Computed values

When Au4Cu5 (P-1, No. 2) is calculated with DFT (r2SCAN), the unscreened intraband plasma energy is 7.76 eV, the minimum principal-axis bare plasma energy ħω_p,min is 7.42 eV, the negative of the ratio of the real to the imaginary part of the permittivity at 633 nm is 1.1, the fraction of incident sunlight absorbed by an opaque specimen is 22 %, the visible light transmittance of a 10 nm film is 40 % and the energy width ΔE of the hyperbolic window is 0.00 eV.
When AgCu3Y4 (Pmmm, No. 47) is calculated with DFT (r2SCAN), the stiffness matrix element C11 is 119 GPa, the stiffness matrix element C12 is 52.3 GPa, the stiffness matrix element C13 is 52.1 GPa, the stiffness matrix element C22 is 122 GPa, the stiffness matrix element C23 is 49.0 GPa and the stiffness matrix element C33 is 122 GPa.
We ran DFT (r2SCAN) on Al5Ga4 (Cmmm, No. 65) and found that its modulus of rigidity is 21.1 GPa, its Young modulus is 57.9 GPa, its Poisson's coefficient ν is 0.37, its calculated density is 4.51 g/cm^3, its modulus of hydrostatic compression is 73.4 GPa and its universal anisotropy index (5G_V/GR + KV/KR − 6) is 0.80.
When PtPd2Rh (P4/mmm, No. 123) is calculated with DFT (r2SCAN), the mean imaginary dielectric constant ε₂ due to interband transitions at wavelengths of 800 to 2500 nm is 54.